interstitial H near the interface of pseudomorphic Si on Si0.75Ge0.25(001), 6.8 Å into the Si from interface 1, bonded to 2 Si at charge +1, bonded to 1 Si at charge -1 by r2SCAN meta-GGA (remark: one site in one model; a metastable level in HSE06; its depth differs with its charge; the same calculation in HSE06 missed its lab check) => transition level above valence band of Si0.75Ge0.25 (+1/0) 0.40 eV